According to HSE06 on r2SCAN geometries, an In atom (bonded to 5 O; 3.29 Å from the defect) at an O vacancy (charge +2; the missing O was bonded to 2 Ga and 3 Zn; nearest metals Zn at 2.1 Å, Ga at 2.2 Å, Zn at 2.4 Å, Zn at 2.4 Å and Ga at 2.8 Å) in amorphous InGaZnO4 of low density (5.53 g/cm³) (remark: such values missed their lab check, which had only other elements; a learned potential made the glass; includes a lasting rearrangement of the glass) has a quadrupole coupling constant C_Q of ¹¹⁵In of 193 MHz.

At the HSE06 on r2SCAN geometries level, an In atom (bonded to 5 O; 3.89 Å from the defect) at an O vacancy holding one H (charge -1; as H on metal; the missing O was bonded to 3 In and 1 Zn; nearest metals In at 1.7 Å, In at 2.0 Å, In at 2.3 Å, In at 3.5 Å and In at 3.9 Å) in amorphous In-Ga-Zn-O (In:Ga:Zn = 10:1:1) (remark: such values missed their lab check, which had only other elements; a learned potential made the glass; it may ionize in a larger cell; metals trap two of the electrons, and in HSE06 such forms are almost never as stable as charge +1; the sign means little, as η is near 1) shows a quadrupole coupling constant C_Q of ¹¹⁵In of 129 MHz.

According to HSE06 on r2SCAN geometries, an In atom (bonded to 5 O at 2.04 to 2.16 Å) in amorphous InGaO_x (In/Ga = 1/5) (pristine, quenched model 2) (remark: such values missed their lab check, which had only other elements; a learned potential made the glass) has a quadrupole coupling constant C_Q of ¹¹⁵In of 300 MHz.

According to HSE06 on r2SCAN geometries, an In atom (bonded to 5 O at 2.06 to 2.21 Å) in amorphous In-Ga-Zn-O (In:Ga:Zn = 2:1:2) (pristine, quenched model 2) (remark: such values missed their lab check, which had only other elements; a learned potential made the glass) has a quadrupole coupling constant C_Q of ¹¹⁵In of 123 MHz.

According to r2SCAN, an In atom (bonded to 6 O; 3.46 Å from the defect) at an O vacancy holding one H (charge -1; as H on metal; the missing O was bonded to 3 In; nearest metals In at 1.6 Å, In at 2.1 Å, Ga at 3.1 Å, In at 3.5 Å and In at 3.6 Å) in amorphous InGaO_x (In/Ga = 1/1) (remark: such values missed their lab check, which had only other elements; a learned potential made the glass; it may ionize in a larger cell; metals trap two of the electrons, and in HSE06 such forms are almost never as stable as charge +1) has a quadrupole coupling constant C_Q of ¹¹⁵In of -354 MHz and an electric field gradient asymmetry parameter of 0.33.

According to r2SCAN, an In atom (bonded to 5 O; 2.69 Å from the defect) at interstitial H (charge -1; as a hydroxyl; nearest metals Ga at 2.5 Å, In at 2.7 Å, In at 3.0 Å, In at 3.0 Å and In at 3.3 Å) in amorphous In-Ga-Zn-O (In:Ga:Zn = 3:1:1) (remark: such values missed their lab check, which had only other elements; a learned potential made the glass; it may ionize in a larger cell; metals trap two of the electrons, and in HSE06 such forms are almost never as stable as charge +1; includes a lasting rearrangement of the glass) has a quadrupole coupling constant C_Q of ¹¹⁵In of -242 MHz and an electric field gradient asymmetry parameter of 0.28.

At the r2SCAN with semicore states level, an In atom (bonded to 5 O at 2.10 to 2.26 Å) in amorphous In-Ga-Zn-O (In:Ga:Zn = 2:2:1) (pristine, quenched model 8) (remark: such values missed their lab check, which had only other elements; a learned potential made the glass) shows a quadrupole coupling constant C_Q of ¹¹⁵In of 219 MHz.

According to r2SCAN, an In atom (bonded to 5 O; to 6 O without the defect; 2.68 Å from the defect) at an O vacancy (charge +2; the missing O was bonded to 1 In, 2 Ga and 1 Zn; nearest metals Ga at 2.1 Å, Ga at 2.2 Å, In at 2.7 Å, Ga at 3.0 Å and Zn at 3.1 Å) in amorphous In-Ga-Zn oxide (In:Ga:Zn = 2:1:1) (remark: such values missed their lab check, which had only other elements; a learned potential made the glass; includes a lasting rearrangement of the glass) has a quadrupole coupling constant C_Q of ¹¹⁵In of 267 MHz and an electric field gradient asymmetry parameter of 0.54.